Simulation summary

LuIrGe (Pnma) by r²SCAN, for the best-conducting or the mean polarisation -> lowest plasmon excitation energy (polarization-averaged or polarized along the best-conducting direction) 18.40 eV
cubic sodium tetraselenoantimonate (No. 217) by hybrid DFT (HSE06) -> calculated energy gap 1.99 eV
tetragonal ScPO4 (scandium orthophosphate) (No. 141), temperature: 300, grain: 20 by Boltzmann equation in PET-MAD, on a structure that the potential relaxed and DFT didn't -> average lattice thermal conductivity at 300 K from the Boltzmann transport equation with a machine-learned potential 15.02 W/mK, MLIP-BTE lattice thermal conductivity κ_L in the best-conducting direction at 300 K 20.92 W/mK, phonon thermal conductivity κ_ph in the direction where it is lowest, from the Boltzmann equation with an ML potential at 300 K 12.07 W/mK, max-to-min anisotropy ratio of the phonon thermal conductivity at 300 K from BTE calculations with a machine-learned force field 1.73, orientation-averaged phonon thermal conductivity at 300 K excluding phonon-isotope scattering (BTE with MLIP force constants) 15.05 W/mK, mean ratio of phonon linewidth to phonon frequency at 300 K from the Boltzmann equation with MLIP force constants 1.2 %
tetragonal CaMgIn4Sn2 (No. 123) by r²SCAN, from the optical spectrum -> Drude plasma frequency 7.55 eV